Computed values

We ran HSE on the Nb-Mn-In compound NbMn$_{4}$In (F$\bar{4}$3m, #216) and found that its lowest q = 0 optical phonon frequency ν$_{opt}$ (minus sign if imaginary) is -49.34 cm⁻¹.
When the cesium sodium cadmium oxide CsNaCdO$_{2}$ (C2/m, #12) is calculated with MACE-MPA-0 (machine-learned potential), the lowest q = 0 optical phonon frequency ν$_{opt}$ (minus sign if imaginary) is 16.59 cm⁻¹.
When Y$_{10}$PN (P2/m, #10) (+3% biaxial strain in the (001) plane) is calculated with PET-OMat-S (machine-learned potential), the lowest q = 0 optical phonon frequency ν$_{opt}$ (minus sign if imaginary) is 36.29 cm⁻¹.
When copper(I) cyanide (CuCN) (R3m, #160) (on the lattice of AgCN) is calculated with LDA (remark: doubtful: it relaxed to a cell whose proportions differ from the given one's by over 8%), the lowest q = 0 optical phonon frequency ν$_{opt}$ (minus sign if imaginary) is 172.6 cm⁻¹.
When the lanthanum nickel arsenide LaNiAs (I4$_{1}$md, #109) is calculated with r²SCAN, the lowest q = 0 optical phonon frequency ν$_{opt}$ (minus sign if imaginary) is 75.00 cm⁻¹.
When the zirconium zinc carbide Zr$_{2}$ZnC (P6$_{3}$/mmc, #194) is calculated with GGA-PBEsol, the lowest q = 0 optical phonon frequency ν$_{opt}$ (minus sign if imaginary) is 27.10 cm⁻¹.
We ran r²SCAN on the rubidium potassium bromide Rb$_{2}$KBr$_{3}$ (P$\bar{3}$m1, #164) and found that its lowest q = 0 optical phonon frequency ν$_{opt}$ (minus sign if imaginary) is 48.77 cm⁻¹.
When the Ru-Ni compound Ru$_{3}$Ni (P$\bar{6}$m2, #187) is calculated with GGA-PBEsol, the lowest q = 0 optical phonon frequency ν$_{opt}$ (minus sign if imaginary) is 131.4 cm⁻¹, the basal-plane resistivity due to electron-phonon scattering at 300 K is 9.464 μΩ-cm, the phonon resistivity ρ$_{ph}$ parallel to c at T = 300 K is 13.34 μΩ-cm, the dimensionless electron–phonon coupling λ$_{el}$-ph is 0.344 and the conduction-electron mean free path at 300 K is 6.405 nm.